Calculated properties

| compound | symmetry | case | theory | remark | result |
|---|---|---|---|---|---|
| MgCuO2 | Cmme | neutral Mg vacancy, 32 atoms/cell | r²SCAN | - | average nearest-neighbor outward relaxation at the defect site 0.114 Å; largest displacement of a host atom 0.126 Å |
| Si7C4Ge3 | P1 | neutral Si vacancy (site 2 of 7), 28 atoms/cell | r²SCAN | doubtful: the result may have an error that comes from the set-up or the analysis | average nearest-neighbor outward relaxation at the defect site 0.211 Å |
| V2Mo2Al3 | R-3m | neutral vanadium vacancy, 28 atoms/cell | r²SCAN | - | average nearest-neighbor outward relaxation at the defect site -0.106 Å; largest displacement of a host atom 0.266 Å |
| RhCuAl2 | Fm-3m | neutral Rh vacancy, 32 atoms/cell | r²SCAN | - | average nearest-neighbor outward relaxation at the defect site -0.038 Å; largest displacement of a host atom 0.038 Å |
| Ti3Co2Al3 | P-62m | neutral Ti vacancy, 24 atoms/cell | r²SCAN | - | average nearest-neighbor outward relaxation at the defect site -0.029 Å; largest displacement of a host atom 0.101 Å |
| GdNi2O4 | I41/a | neutral Ni-on-Gd antisite, 28-atom cell | GGA-PBEsol | - | average nearest-neighbor outward relaxation at the defect site -0.099 Å; largest displacement of a host atom 0.292 Å |
| TaMo3Si2Ge6 | Pm | neutral Ta-on-Mo antisite (next to 5 Ge and 4 Si), 24 atoms/cell | r²SCAN | - | average nearest-neighbor outward relaxation at the defect site 0.023 Å; largest displacement of a host atom 0.037 Å |
| Mn2RuC6N6 | P-31m | neutral Mn vacancy, 30 atoms/cell | r²SCAN | - | average nearest-neighbor outward relaxation at the defect site 0.325 Å; largest displacement of a host atom 0.458 Å |
| MgZn3S3Te | P3m1 | neutral Te-on-S antisite (site 3 of 6), 48-atom cell | r²SCAN | - | average nearest-neighbor outward relaxation at the defect site 0.235 Å; largest displacement of a host atom 0.316 Å |
| Hf3AlC2 MAX phase | P6_3/mmc | neutral Hf vacancy (6-fold site), 36 atoms/cell | r²SCAN | - | average nearest-neighbor outward relaxation at the defect site 0.147 Å; largest displacement of a host atom 0.149 Å |
| MgZnGa4O8 | C2/m | neutral O vacancy (next to 3 Ga and 1 Zn), 28 atoms/cell | r²SCAN | - | average nearest-neighbor outward relaxation at the defect site -0.048 Å; largest displacement of a host atom 0.232 Å |
| Sc2Co3Pt | P6_3/mmc | neutral Co-on-Pt antisite, 36 atoms/cell | GGA-PBEsol | - | average nearest-neighbor outward relaxation at the defect site -0.051 Å; largest displacement of a host atom 0.077 Å |